First-principles data

[DFT (PBE)] FeB-type titanium monosilicide, (001) slab, thickness t = 7.4 Å: work function = 3.97 eV
[r2SCAN meta-GGA] thorium digermanide in Cmmm, (100) slab, thickness t = 4.0 Å: density of states within about 0.2 eV of the Fermi level = 0.948 states/eV per atom
[PET-OMAD-S (machine-learned potential)] 6R-calcium disilicide in R-3m, substitutional As on the Si site (site 1 of 2), 1 of 16 replaced: substitution energy = 0.30 eV
[DFT-LDA] ordered MoSe0.5Te1.5 in P-6m2, substitutional Cl on the Se site, 1 of 6 replaced (remark: doubtful: it includes the strain energy of another functional's geometry): substitution energy = 0.21 eV
[HSEsol] MgZn7O8 in Amm2: calculated widest gap near the Fermi level = 2.567 eV, calculated gap between filled and empty levels = 2.567 eV
[HSE06+D3(BJ)] zincblende tin carbide, (110) slab, H-terminated 3.6 Å slab: calculated band gap = 3.96 eV
[DFT-LDA] WMoScCsO8 in P3m1 (remark: doubtful): hole mass (harmonic mean over directions) = 3.267 m_e
[DFT (PBE)] GaInAsSb in R3m, (11-20) slab, thickness t = 4.4 Å: mean distance to the nearest neighbour = 2.552 Å, distance between the film's outermost nuclei = 2.840 Å, shortest distance between two atoms = 2.472 Å
[DFT (PBE)] hexagonal diamond Si in P63/mmc, (11-20) surface, 3.8 Å film, hydrogen-capped: ionization potential = 5.65 eV
[PET-MAD-S 1.6 (machine-learned potential)] RuTiGe in P4/nmm, (001) slab, thickness t = 6.1 Å: surface energy = 1.03 J/m²
[r2SCAN+D3(BJ)] yttrium monochloride in R-3m, atomically thin sheet, layer count 1: work function = 4.66 eV
[HSE06@PBE] ordered Ge0.5Si0.5O2 in Pc, (010) slab, thickness t = 21.4 Å: electron affinity = 4.74 eV